Simulation summary

ruthenium [Fm3̄m], Hf substituting for Ru at an intrinsic stacking fault (ISF) on (111) by r2SCAN (VASP) (remark: this method missed its lab check) -> Δγ per 1% of sites (dilute random solution estimate) 11.6 mJ/m²